When Cs₃Pd₃In₄Ga in #187 is calculated with r²SCAN+rVV10, the incompressibility is 11 GPa. When PdIn in #191 is calculated with DFT (r2SCAN), the incompressibility is 110 GPa. We ran r²SCAN+rVV10 on Ag₃PTe₄ in #31 and found that its incompressibility is 41 GPa. We ran DFT (r2SCAN) on Hf₃ZrO₈ in #121 and found that its incompressibility is 197 GPa. We ran r²SCAN+rVV10 on LiNbSeS in #186 and found that its incompressibility is 81 GPa. When MgV₃O₆ in #1 is calculated with r²SCAN+U, the incompressibility is 103 GPa. When CaRhO₃ in #12 is calculated with DFT (r2SCAN), the incompressibility is 90 GPa. When CsRh4ZnAs3 in P4/mmm is calculated with r²SCAN+rVV10, the incompressibility is 73 GPa. When BaThP2 in R-3m is calculated with DFT (r2SCAN), the incompressibility is 67 GPa. We ran DFT (r2SCAN) on half-Heusler ZrPtSn and found that its incompressibility is 146 GPa. When Si₂TeSe₃ in #102 is calculated with r²SCAN+rVV10, the incompressibility is 31 GPa. We ran DFT (r2SCAN) on PaCo₂Si₂ in #139 and found that its incompressibility is 177 GPa.